Simulation summary

Compound  Case  Method  Remark  Formation energy at the energetically preferred site for a hydroxyl beside a pair of trapped electrons, net charge -1 [eV]
H_i defect in amorphous In-Sn oxide, cation ratio In:Sn = 9:1  E_F at CBM, ½H2 as reference state, 153-atom structure no. 6  DD-PBE0  a learned potential made the glass; not checked against measurements; includes a lasting rearrangement of the glass  0.01